Calculated properties

BeSr2Ba2O5 (Pmc21, orthorhombic) by r2SCAN meta-GGA -> formation energy -2.9 eV/atom